compound; symmetry; theory; RPA equilibrium volume [Å^3/atom]
BeAl2SiN4; Pc; the RPA on the volume (on r2SCAN's orbitals); 9.43